{"formula": "hexagonal RbZnSb", "sg": "#187", "xc": "PET-OMat-S (machine-learned potential)", "compression modulus [GPa]": 23}
{"formula": "ZnBi2ZrO6", "sg": "R3", "xc": "r2SCAN meta-GGA", "low-frequency dielectric constant": 34.6}
{"formula": "Ca3Hf2ZrSb6", "sg": "Cm", "xc": "DFT (PBEsol)", "compression modulus [GPa]": 59}
{"formula": "monoclinic Zn₂AlGaP₂O₂", "sg": "#7", "xc": "MACE-MPA-0 (machine-learned potential)", "transverse sound velocity vt of the polycrystalline aggregate [km s⁻¹]": 2.921, "Debye temperature (elastic) [K]": 388.6}